Computed values

We ran r²SCAN on AlSb and found that its shear modulus is 33 GPa and its Young's modulus is 82 GPa. Experiment gives it a shear modulus of 33 GPa (polycrystal, 298 K) and a Young's modulus of 83 GPa (polycrystal, 298 K).
We ran r2SCAN+rVV10 on RbCO2N5 in #9 and found that its shear modulus is 9 GPa and its Young's modulus is 24 GPa.
We ran r²SCAN on Ag3Au2Sn in #70 and found that its shear modulus is 22 GPa and its Young's modulus is 62 GPa.
When Ni3Ga7 in #229 is calculated with r²SCAN, the shear modulus is 64 GPa and the Young's modulus is 163 GPa.
We ran r²SCAN on LiHfPd in #129 and found that its shear modulus is 41 GPa and its Young's modulus is 103 GPa.
When LaSiTe3 in #14 is calculated with r²SCAN, the shear modulus is 17 GPa and the Young's modulus is 45 GPa.
We ran r²SCAN on Ca5Au2N4 in #130 and found that its shear modulus is 35 GPa and its Young's modulus is 90 GPa.
When Sc4Ir2Pd in I4/mmm is calculated with r²SCAN, the shear modulus is 48 GPa and the Young's modulus is 124 GPa.
We ran r²SCAN on CuPdF4 in #14 and found that its shear modulus is 15 GPa and its Young's modulus is 41 GPa.
When RuIr3O8 in #71 is calculated with r²SCAN, the shear modulus is 108 GPa and the Young's modulus is 288 GPa.
When LiMgP in P-43m is calculated with r²SCAN, the shear modulus is 43 GPa and the Young's modulus is 100 GPa.
When Ag4CdIn in #216 is calculated with r²SCAN, the shear modulus is 17 GPa and the Young's modulus is 47 GPa.
When trigonal FeGa2S4 is calculated with r2SCAN+rVV10, the shear modulus is 24 GPa and the Young's modulus is 61 GPa.
When CuIn3P2Se2 in P-4m2 is calculated with r2SCAN+rVV10, the shear modulus is 28 GPa and the Young's modulus is 73 GPa.
We ran r²SCAN on rock-salt InN in #225 and found that its shear modulus is 110 GPa and its Young's modulus is 275 GPa.
When MgBePb2As4 in #82 is calculated with r2SCAN+rVV10, the shear modulus is 27 GPa and the Young's modulus is 70 GPa.
When GdBiTe3 in #160 is calculated with r2SCAN+rVV10, the shear modulus is 19 GPa and the Young's modulus is 47 GPa.
When Mn2Fe21B6 in Fm-3m is calculated with r²SCAN, the shear modulus is 82 GPa and the Young's modulus is 210 GPa.
When TbFeB in Pnma is calculated with r²SCAN, the shear modulus is 46 GPa and the Young's modulus is 119 GPa.
We ran r²SCAN on scheelite-type KTcO4 in I41/a and found that its shear modulus is 13 GPa and its Young's modulus is 33 GPa.
We ran r²SCAN on Sc5NCl8 in #12 and found that its shear modulus is 26 GPa and its Young's modulus is 64 GPa.
When PbSc3N2 in P63/mmc is calculated with r²SCAN, the shear modulus is 91 GPa and the Young's modulus is 221 GPa.
We ran r²SCAN on Cu2ZrAl in #123 and found that its shear modulus is 48 GPa and its Young's modulus is 126 GPa.
We ran r2SCAN+rVV10 on ullmannite-type BiIrSe and found that its shear modulus is 78 GPa and its Young's modulus is 197 GPa.
When Sc2Pt3Ga5 in Cmc21 is calculated with r²SCAN, the shear modulus is 36 GPa and the Young's modulus is 99 GPa.
We ran r²SCAN on B27 YCu and found that its shear modulus is 25 GPa and its Young's modulus is 68 GPa.
When NbMn2Ni9 in #123 is calculated with r²SCAN, the shear modulus is 100 GPa and the Young's modulus is 256 GPa.
We ran r²SCAN on Al3BN4 in #31 and found that its shear modulus is 158 GPa and its Young's modulus is 389 GPa.
We ran r²SCAN on Mn4Co5Ga in R-3m and found that its shear modulus is 98 GPa and its Young's modulus is 248 GPa.
We ran r²SCAN on V6GeC3 in #11 and found that its shear modulus is 113 GPa and its Young's modulus is 292 GPa.
When Sc2NiAs in #11 is calculated with PBEsol, the shear modulus is 54 GPa and the Young's modulus is 138 GPa.
When In6Se7 in #11 is calculated with r2SCAN+rVV10, the shear modulus is 21 GPa and the Young's modulus is 55 GPa.